LAK on r2SCAN geometries run on InGaZnO4 in the amorphous state, H atom (of a hydroxyl; nearest O at 0.971 and 1.97 Å; its O has Zn at 2.07 Å (which has 5 O), In at 2.30 Å (5 O)) at interstitial H (charge -1; as a hydroxyl; nearest metals Zn at 2.4 Å, Ga at 2.4 Å, Zn at 2.5 Å, In at 2.7 Å and In at 2.8 Å) (remark: such values missed their lab check, which had only other elements; a learned potential made the glass; metals trap two of the electrons, and in HSE06 such forms are almost never as stable as charge +1) finished: ²H quadrupole coupling C_Q (eQV_zz/h) = 0.275 MHz, quadrupolar asymmetry = 0.04